First-principles data

We ran DFT-PBEsol on ordered In0.5Ga0.5AlO3 (Cm) (biaxial ε∥ = +4.5%, (100) plane) and found that its calculated Eg is 2.42 eV.